Calculations on Ni at the Zr position (Ni_Zr) in m-zirconium oxide (charge 0, spin 1, about C1 symmetry, nucleus: O with 1 Ni at 2.10 Å and 3 Zr at 2.10 to 2.22 Å, 2.1 Å from the atom with the most spin) with HSE06 hybrid DFT (remark: a lower, rearranged state exists) yield a p-projected spin magnetization within the atom's PAW sphere of 0.055 electrons.